| Formula | Space group | Case | Functional | Remark | Result |
|---|---|---|---|---|---|
| SrBiNbO5 | Pnma | - | r2SCAN | - | volume per atom 16.1 Å³ per atom |
| Nb8Fe7IrSb8 | R3m | - | PBEsol+DMFT at 600 K with a fixed double counting | - | magnetic-ion contribution to the states at the poorer edge of the DMFT gap (0 if there is no gap or a wide band sets it) 0.00 % |
| P2O5 | Pmn21 | - | r²SCAN+rVV10 | - | magnetic moment per atom 0.00 μB/atom |
| BiSi2O4 | P-1 | - | r2SCAN | - | volume per atom 18.6 Å³ per atom |
| CaLa2IrO6 | C2/c | - | r2SCAN | - | highest magnetic moment on any atom 0.46 μ_B; volume magnetization μ_0M 0.00 T; min(E_non-FM) − E_FM -6 meV per magnetic atom |
| Pt3P4 | Cc | - | r²SCAN+rVV10 | - | volumetric mass density 10.74 g cm⁻³; formation energy with respect to competing phases 51 meV/atom; cohesive energy of the solid 5.31 eV/atom; DOS(E_F) 0.10 per eV per atom |
| Cs4CuAu3Ge4S16 | Cmmm | - | r2SCAN | - | volume per atom 34.1 Å³ per atom |
| BeZnP2 | Pca21 | - | r2SCAN | - | heat of formation -0.22 eV/atom |
| In2TaO5 | P-1 | - | r2SCAN | - | heat of formation -2.32 eV/atom |
| CaLuAgTe3 | Pnma | - | an optimally tuned hybrid (PBE-based) | - | tuned short-range Hartree–Fock exchange fraction 35.6 %; quadratic spread of the Wannier function used to tune the functional 3.34 Å² |
| SrSc2TiS6 | P-3m1 | - | r2SCAN | - | magnetic moment per atom 0.00 μB/atom |
| K5BaNb6O18 | P4/mmm | - | r²SCAN+DMFT at 600 K | - | magnetic-ion contribution to the states at the poorer edge of the DMFT gap (0 if there is no gap or a wide band sets it) 0.00 % |
| MgFeAlSbTe3 | Pc | - | r2SCAN | - | volumetric mass density 4.72 g cm⁻³; formation energy with respect to competing phases 261 meV/atom; cohesive energy of the solid 3.03 eV/atom; DOS(E_F) 0.30 per eV per atom |
| Fe3O5 | P21/c | double counting: following, bands: pbesol, kelvin: 600 | PBEsol+DMFT at 600 K, paramagnetic | - | paramagnetic DFT+DMFT gap 0.4 eV; largest long-lived local moment of the paramagnet along a single axis from dynamical mean-field theory 4.65 μ_B; maximum root-mean-square z component of the instantaneous local moment in DMFT 4.69 μ_B |
| (310) Y8CoPd7Sb8 surface | F-43m | no spin | r²SCAN+rVV10 | - | surface formation energy 1.45 J/m^2 |
| (111) KSbTe2 surface | C2/c | - | r²SCAN+rVV10 | - | surface formation energy 0.24 J/m^2 |
| Ag3PtSbTe4 | Pca21 | - | r²SCAN+rVV10 | - | volume per atom 25.1 Å³ per atom |
| Al2IrO6 | C2 | - | r2SCAN | - | magnetic moment per atom 0.00 μB/atom |
| (10-10) Th2MnAl3 surface | P63/mmc | - | r2SCAN | - | work function 3.21 eV |
| YCu | I41/amd | - | r2SCAN | the magnetic order is undecided | highest magnetic moment on any atom 0.02 μ_B; volume magnetization μ_0M 0.02 T; magnitude of the spin polarization at the Fermi level 4 % |
| Fe2CoGe | P4/mmm | - | r2SCAN | - | heat of formation -0.05 eV/atom |
| Sc4C3 | I-43d | (100) surface | r2SCAN | may be polar | surface formation energy 2.13 J/m^2 |
| (201) paramontroseite VO2 surface | - | - | r2SCAN | - | surface formation energy 0.65 J/m^2 |
| BeCN2 | Cmc21 | - | r²SCAN+rVV10 | - | volumetric mass density 2.72 g cm⁻³; cohesive energy of the solid 5.94 eV/atom |